Calculated properties

Crystal	Symmetry	Theory	Remark	Excess enthalpy over a mechanical mixture of P4/mmm Ti2InAl and P4/mmm Hf2InAl [meV/atom]
HfTi3In2Al2	I4mm	LDA	doubtful: it includes the strain energy of another functional's geometry	4.944